Calculated properties

When the (100) surface plane of Ga$_{2}$Al$_{3}$Sb$_{5}$ (gallium aluminum antimonide) (Imm2, #44) (film 8.7 angstroms in thickness) is calculated with SCAN (remark: doubtful: it includes the strain energy of another functional's geometry), the surface energy per unit area is 0.65 J/m^2.

When the (11$\bar{2}$0) surface plane of NiMoP$_{2}$ (nickel molybdenum phosphide) (P6$_{3}$/mmc, #194) (film 8.3 angstroms in thickness) is calculated with r2SCAN, the average DOS within approximately ±0.2 eV of the Fermi level is 0.525 states/eV per atom.

We ran MACE-MPA-0 (machine-learned potential) on V$_{Ga}^{0}$ (site 3 of 3) in In$_{2}$Ga$_{3}$AlP$_{6}$ (indium gallium aluminum phosphide) (P1, #1) (24-atom cell, μ$_{i}$ = μ$_{i}$(pure element)) and found that its energy of formation is 3.01 eV.

When V$_{Zr}^{0}$ (site 2 of 3) in CN$_{3}$Zr$_{4}$ (P4/mmm, #123) (+2.4% biaxial strain in the (001) plane, 32-atom supercell) is calculated with PBEsol, the average DOS within approximately ±0.4 eV of the Fermi level is 0.262 states/eV per atom.

When the (001) surface plane of α-cristobalite GeO$_{2}$ (P4$_{1}$2$_{1}$2, #92) (film 11.0 angstroms in thickness) is calculated with PBE, the mean NN distance is 1.740 Å, the film thickness t from the outermost nuclear positions is 10.52 Å and the shortest interatomic distance is 1.639 Å.

When As substituting for Se in hexagonal FeSe (P63/mmc) (12.5% As) is calculated with PBE, the unit-cell parameter a is 3.811 Å, the lattice parameter c is 5.001 Å, the ⟨d$_{NN}$⟩ (dopant site, 6-fold coordination) is 2.511 Å and the relative change in volume per atom is -1.281 %.

When a sheet of CdCl2-type Cl$_{2}$Co (thickness of 2 layers) is calculated with LAK, the CBM depth below vacuum is 5.27 eV.

We ran LDA on the (001) surface of Ti2N (I41/amd) (6.5 Å film) and found that its average DOS within approximately ±0.2 eV of the Fermi level is 0.694 states/eV per atom.

We ran r2SCAN+D3(BJ) on ILaO (P4/nmm, #129) and found that its enthalpy of formation is -3.26 eV atom⁻¹.

When CaHgP (P-62m) is calculated with PBEsol, the calculated band gap E$_{g}$ is 0.00 eV.

We ran PBEsol on a sheet of S$_{3}$SeZr$_{2}$ and found that its electron band mass is 0.41 m₀.

We ran PBE on V$_{Pt}^{0}$ in HfPtSi (hafnium platinum silicide) (Pnma, #62) (24-atom cell, μ$_{i}$ = μ$_{i}$(pure element)) and found that its energy of formation is 2.91 eV.